Hf2ZrS3Te3 in P3m1 was studied in rVV10, where its V/N equals 26.8 Å³ per atom.

AlInGa4P4Sb2 in C2 was studied in B3LYP, where its computed E_gap equals 1.26 eV.

Within AM05, La2Y2O4TeSe in Amm2 is found to have a computed E_gap of 2.03 eV.

Within PET-OMat-S (machine-learned potential), Na4CuI5 in Immm (remark: without LO-TO splitting) is found to have a highest-frequency Γ mode without LO–TO splitting of 168 cm^-1.

Within PBEsol, L12 CrPt3 in Pm-3m is found to have an average DOS within approximately ±0.4 eV of the Fermi level of 1.085 states/eV per atom, a spin polarisation in the vicinity of the Fermi level of 59.27 % and a largest single-site spin moment (m_max) of 2.698 μ_B. As measured, it has an ordered moment of 2.22 μB (for Cr, 300 K, ordered alloy).

Within PBEsol, SrPdO3 in Cmcm (remark: doubtful) is found to have a direction-averaged hole mass mh (harmonic mean) of 2.070 m_e.

Mn4BC in I422 was studied in r2SCAN, where its V/N equals 8.4 Å³ per atom.

Sn2PbGeSe2Te2 in Pm ((001)-plane biaxial strain: -0.8%) was studied in r2SCAN+rVV10, where its V/N equals 28.9 Å³ per atom.

Within HSE06, ordered Mg0.5Zn1.5SiS4 in R-3m (remark: doubtful: it includes the strain energy of another functional's geometry) is found to have a mixing enthalpy with respect to Fd-3m Mg2SiS4 and Fd-3m Zn2SiS4 of 1.301 meV/atom.

Within HSEsol, Ca6SeS5 in P-62m is found to have a computed E_gap of 3.47 eV.

Within PBEsol, ordered BaMg0.5Cd0.5Pt2In in C222 is found to have a bulk elastic modulus of 82 GPa.

Within r2SCAN, IrGa in Pnma is found to have a crystal density of 14.40 g cm⁻³, a mean nearest-neighbor separation of 2.521 Å, a lattice constant a of 5.394 Å, a b of 4.026 Å, a c-axis lattice parameter of 5.562 Å and a mean distance d_avg of the 6 nearest atoms from the Ga site of 2.577 Å.